Computed values

Calculations on the gas-phase reaction YCp3(SMe2) → YCp3 + Me2S with PBE0-D3(BJ) yield an Y-S bond length to the leaving ligand in the reactant of 2.901 Å, a total Wiberg-Mayer bond order to the leaving ligand of 0.38, a relaxed stretching force constant of the bond being broken of 45 N/m, a Σq_Bader over the atoms of the leaving ligand, reactant state of 0.04 e and a bond snapping energy (electronic, unrelaxed fragments) of 85 kJ/mol.

With r2SCAN+rVV10, we obtain for a neutral Pb atom on Si's site in H-terminated Si(001)-(2×1) under −3.0% biaxial strain (2.22 nm² cell) (remark: this method missed its lab check) a segregation energy from the ninth atomic layer to the sixth atomic layer (negative if favourable) of -0.02 eV.

Calculations on an O atom (bonded to 1 In, 1 Ga and 2 Zn; 3.09 Å from the defect) at an O vacancy (charge 0; the missing O was bonded to 2 Ga and 1 Zn; nearest metals Ga at 1.1 Å, Zn at 2.1 Å, Ga at 2.8 Å, Ga at 3.0 Å and Ga at 3.2 Å) in amorphous InGaZnO4 with r2SCAN (remark: not checked against measurements; a learned potential made the glass; with the core hole its sign may differ) yield an O 1s binding energy shift in the initial-state approximation, relative to the O mean in the pristine film of 0.10 eV and a change in the atom's initial-state O 1s binding energy on introducing the defect of -0.12 eV.

Calculations on an O atom (bonded to 2 In and 2 Zn; 3.52 Å from the defect) at interstitial H (charge -1; as H on metal; nearest metals In at 1.8 Å, In at 2.0 Å, In at 2.8 Å, In at 3.0 Å and In at 3.4 Å) in amorphous In-Ga-Zn oxide (In:Ga:Zn = 3:1:2) with r2SCAN (remark: such values missed their lab check; a learned potential made the glass; usually not the lowest form at this charge; includes a lasting rearrangement of the glass) yield a C_Q(¹⁷O) of -1.62 MHz and an electric-field-gradient (EFG) asymmetry η of 0.65.

Calculations on solid Ti(hmds)(C5H5)Cl2 (molecular crystal, space group P-1, 2 formula units per primitive cell) with r2SCAN+rVV10//rev-vdW-DF2 (remark: the same calculation in rev-vdW-DF2 missed its lab check on differences between like compounds) yield a magnitude of the static lattice energy (vibrations neglected) of 124.4 kJ/mol and an enthalpy of sublimation at 298 K, estimated as the static sublimation energy minus 2RT of 119.4 kJ/mol.

With rev-vdW-DF2, we obtain for vinyltrimethylsilane adsorbed on bare Cu(111) (coverage 1.14 per nm², intact) a closest bonding distance of adsorbate C to surface Cu of 2.21 Å.

Calculations on the reaction Ge2H6(g) + H* → GeH3* + GeH4(g) (exchange with a surface group; the molecule's Ge atom gives one of its own H atoms to the leaving group, and takes the surface's) at a surface Si atom on H-covered Si(001)-2×1, strained by +1.5% in its plane (2.44 nm² cell) with ωB97M-V//r2SCAN+rVV10 with a CCSD(T) cluster correction (remark: not checked against measurements) yield an Ea (relative to the adsorbed state) of 1.84 eV, a transition-state energy relative to the separated reactants of 1.33 eV, a reverse barrier from the adsorbed products of 1.81 eV and an overall reaction barrier, maximum energy rise from any state to a subsequent state, including product desorption of 1.84 eV.

With RPBE//r2SCAN+rVV10, we obtain for the reaction Zr* + 4 F* + 2 HCl(g) → Zr vacancy + ZrF2Cl2(g) + 2 HF(g) at a top Zr atom (originally bonded to 6 F) on β-ZrF4 (-111) surface (1.80 nm² cell) (remark: r2SCAN+rVV10 missed its lab check on which materials etch) an overall ΔE per removed atom of 1.00 eV.